Calculated properties

Calculations on initially clean beta-Si₃N₄(10-10) after adsorption of 1.5 × 10¹⁴ HBr molecules/cm² (1.32 nm² cell) with r2SCAN+rVV10 (remark: a rebuilt layer, which a real surface needn't reach) yield a vacuum-referenced VBM of the slab's upper half of -5.34 eV and a LUMO level of the upper half of the slab relative to vacuum of -2.95 eV.